Computed values

Compound, Space group, Case, Functional, Remark, Result
MgCd7Te8, Fmm2, "neutral Te vacancy (site 3 of 4), 32-atom cell", RS-DDH, -, calculated widest gap near the Fermi level 1.866 eV; calculated gap between filled and empty levels 1.866 eV
NaZnSeH, "R-3m, #166", "neutral sodium on the zinc site, 32-atom cell, from the pure elements", HSE06, doubtful: it includes the strain energy of another functional's geometry, formation energy 2.08 eV
Pt₅Pd₂Zn, "Pbam, #55", "silver-on-palladium substitution, 1 in 8", r²SCAN, -, density of states within about 0.4 eV of the Fermi level 1.004 states/eV per atom
ordered W₀.₅Mo₀.₅SSe, "Pmn2₁, #31", "scandium-on-tungsten substitution, 1 in 4", mBEEF, "doubtful: the moment doesn't fit the electron count, so bands are partly filled on this k-mesh", net spin moment of the cell 2.078 μB; largest spin moment on one atom 0.410 μB
IrCoPbO₆, "P312, #149", -, r2SCAN+rVV10, -, density of states within about 0.4 eV of the Fermi level 0.590 states/eV per atom
CaOBr, "C2/m, #12", "atomically thin sheet, 3 layers", PBEsol, -, ionization potential 7.40 eV
Nb10Ge7, P-31m, "neutral Ge vacancy (6-fold site), 34-atom cell", LDA, -, density of states within about 0.4 eV of the Fermi level 0.655 states/eV per atom
HfTaB₄, "P6/mmm, #191", "scandium-on-hafnium substitution, 1 in 4", PBEsol, -, substitution energy -0.47 eV